Within r²SCAN, YFe6Ga6 (space group Immm) is found to have a shear modulus of 71.4 GPa, a Young's modulus of 180 GPa, a Poisson ratio of 0.26, a density of 7.57 g/cm³, a hydrostatic bulk modulus of 127 GPa and a universal anisotropy index of 0.36.
PtNiCoNb (space group #47) was studied in r²SCAN, where its shear modulus equals 112 GPa, its Young's modulus equals 287 GPa, its Poisson ratio equals 0.29, its density equals 12.7 g/cm³, its hydrostatic bulk modulus equals 223 GPa and its universal anisotropy index equals 0.39.
Within r²SCAN, Pd2Ca3Ba2 (space group #12) is found to have a shear modulus of 10.5 GPa, a Young's modulus of 26.9 GPa, a Poisson ratio of 0.28, a density of 4.09 g/cm³, a hydrostatic bulk modulus of 18.8 GPa and a universal anisotropy index of 1.1.
Within r²SCAN, Ga2Ge2O7 (space group #12) is found to have a shear modulus of 55.7 GPa, a Young's modulus of 151 GPa, a Poisson ratio of 0.36, a density of 5.33 g/cm³, a hydrostatic bulk modulus of 172 GPa and a universal anisotropy index of 1.6.